DFT results

| Crystal | Symmetry | Theory | Mean atomic volume [Å³ per atom] |
|---|---|---|---|
| SnC3 | P-6m2 | PBE+D3(BJ)+SOC | 15.7 |